Calculated properties

MACE-MPA-0+D3(BJ) (machine-learned potential) gives selenium-site arsenic (next to 3 Hf) in ordered Hf0.5Zr0.5S1.5Se0.5 in No. 156 (1/6 substitution) a ΔE_sub of 2.09 eV.